Task: estimate the DFT (r2SCAN) result for tetragonal NbMoPt14 in No. 123.
Answer: N(E) within ~0.4 eV of EF 0.855 states/eV per atom

Q: What does rev-vdW-DF2 give for orthorhombic UFe2CSi in No. 63?
A: The N(E) within ~0.4 eV of EF is 1.318 states/eV per atom, the electron spin polarization in an energy window around EF is 15.78 % and the largest atomic spin magnetic moment is 0.747 μ_B.

Q: What does DFT (r2SCAN) give for a Cd atom occupying an Ag lattice site in orthorhombic SrPtAgGa2 in No. 67 (sublattice concentration 1/6)?
A: The N(E) within ~0.4 eV of EF is 0.486 states/eV per atom.

Task: estimate the LDA (VWN) result for an Au atom occupying a Zn lattice site (site 2 of 3) in monoclinic CaSc2Zn9 in No. 12 (sublattice concentration 1/27).
Answer: N(E) within ~0.4 eV of EF 0.624 states/eV per atom

Task: estimate the hybrid DFT (HSE06) result for monoclinic ordered Sn0.25Ge0.625Si0.125 in No. 6.
Answer: N(E) within ~0.4 eV of EF 0.023 states/eV per atom

Q: What does OFR2 give for Pd6Sb2P in P31m?
A: The N(E) within ~0.4 eV of EF is 0.549 states/eV per atom.

Q: What does hybrid DFT (HSE06) give for a Ge atom occupying an In lattice site in rhombohedral HfCoPtIn in No. 160 (sublattice concentration 1/8)?
A: The N(E) within ~0.4 eV of EF is 0.115 states/eV per atom, the M_tot per cell is 0.007 μ_B and the largest atomic spin magnetic moment is 1.867 μ_B.

Task: estimate the DFT-PBEsol result for tetragonal CrTi2ZrN4 in No. 123.
Answer: N(E) within ~0.4 eV of EF 0.427 states/eV per atom, electron spin polarization in an energy window around EF 3.98 % and largest atomic spin magnetic moment 2.249 μ_B

Task: estimate the r2SCAN+SOC result for a neutral Nb vacancy (next to 5 Ge and 5 Pt) in NbPtGe in P21/m (36-atom cell).
Answer: N(E) within ~0.4 eV of EF 0.495 states/eV per atom

Task: estimate the optB88-vdW result for a Cu atom occupying a Mg lattice site in AlB2-type MgB2 (x_Cu = 12.5%).
Answer: N(E) within ~0.4 eV of EF 0.218 states/eV per atom

Q: What does TM give for an Au atom occupying a Mg lattice site (site 5 of 5) in monoclinic Mg5In in No. 5 (sublattice concentration 1/50)?
A: The N(E) within ~0.4 eV of EF is 0.403 states/eV per atom.

Q: What does SOGGA11 give for cubic MoZn3 in No. 221?
A: The N(E) within ~0.4 eV of EF is 0.313 states/eV per atom.